- monoclinic Pt2PdNiSi4 (Pm), +2% biaxial strain in the (001) plane, other dimensions held: GGA-PBEsol mean distance to the nearest neighbour 2.390 Å, shortest distance from Si to its first shell of neighbours 2.358 Å, longest distance from Si to its first shell of neighbours 2.777 Å
- GeS, sheet, -1.5% biaxial strain in its plane: GGA-PBE mean distance to the nearest neighbour 2.427 Å, height between the outermost atoms 2.570 Å, shortest distance from Ge to its first shell of neighbours 2.427 Å, longest distance from Ge to its first shell of neighbours 2.455 Å
- orthorhombic Si2GeO6 (C222), +1.6% uniaxial strain along [100], other dimensions held: GGA-PBE mean distance to the nearest neighbour 1.644 Å, shortest distance from Ge to its first shell of neighbours 1.750 Å, longest distance from Ge to its first shell of neighbours 1.750 Å
- orthorhombic VTiGe2 (Cmmm), on the lattice of HfTiGe2: GGA-PBE mean distance to the nearest neighbour 2.675 Å, mean distance from the V site to its 12 nearest neighbours 2.932 Å
- rhombohedral ZrBr (R-3m), +2.4% biaxial strain in the (0001) plane, other dimensions held: PBE+D3(BJ) mean distance to the nearest neighbour 2.778 Å, shortest distance from Zr to its first shell of neighbours 2.778 Å, longest distance from Zr to its first shell of neighbours 3.099 Å
- defect chalcopyrite HgGa2Se4, -3% biaxial strain in the (110) plane, other dimensions held: r²SCAN mean distance to the nearest neighbour 2.432 Å, shortest distance from Ga to its first shell of neighbours 2.391 Å, longest distance from Ga to its first shell of neighbours 2.409 Å
- orthorhombic Ni2InSb (Pmn21), +2% uniaxial strain along [100], other dimensions held: GGA-PBE mean distance to the nearest neighbour 2.575 Å, shortest distance from Sb to its first shell of neighbours 2.507 Å, longest distance from Sb to its first shell of neighbours 2.643 Å
- hexagonal ordered CdS0.5Se0.5 (P63mc), on the lattice of Hg2SSe: GGA-PBEsol mean distance to the nearest neighbour 2.579 Å, mean distance from the Cd site to its 4 nearest neighbours 2.607 Å
- rhombohedral Sc5Al2N7 (R-3m), +2% uniaxial strain along [0001], other dimensions held: GGA-PBE mean distance to the nearest neighbour 2.201 Å, shortest distance from Sc to its first shell of neighbours 2.247 Å, longest distance from Sc to its first shell of neighbours 2.248 Å
- monoclinic V5P4Br4 (Cm), +2% biaxial strain in the (001) plane, other dimensions held: GGA-PBE mean distance to the nearest neighbour 2.404 Å, shortest distance from P to its first shell of neighbours 2.267 Å, longest distance from P to its first shell of neighbours 2.626 Å
- Sr2HfTiO6 (Amm2), +4.5% shear strain between [001] and [100]: r²SCAN mean distance to the nearest neighbour 2.087 Å, shortest distance from Hf to its first shell of neighbours 2.009 Å, longest distance from Hf to its first shell of neighbours 2.090 Å
- Co3Fe (P-3m1), on the lattice of Co3Al: GGA-PBE mean distance to the nearest neighbour 2.486 Å, mean distance from the Fe site to its 12 nearest neighbours 2.546 Å
- CdMgGa4O8 (F-43m), +2% biaxial strain in the (001) plane, other dimensions held: GGA-PBEsol mean distance to the nearest neighbour 2.026 Å, shortest distance from O to its first shell of neighbours 2.005 Å, longest distance from O to its first shell of neighbours 2.136 Å
- trigonal ordered MoS1.5Se0.5 (P3m1), +3% uniaxial strain along [1-100], other dimensions held: PBE+D3(BJ) mean distance to the nearest neighbour 2.426 Å, shortest distance from S to its first shell of neighbours 2.402 Å, longest distance from S to its first shell of neighbours 2.433 Å
- rhombohedral ordered Ta0.5Nb0.5C (R-3m), +3.6% biaxial strain in the (0001) plane, other dimensions held: GGA-PBE mean distance to the nearest neighbour 2.289 Å, shortest distance from Ta to its first shell of neighbours 2.283 Å, longest distance from Ta to its first shell of neighbours 2.283 Å
- tetragonal Ca2TiNbO6 (P4/mmm), on the lattice of Sr2TiNbO6: r²SCAN mean distance to the nearest neighbour 2.122 Å, mean distance from the Ca site to its 12 nearest neighbours 2.819 Å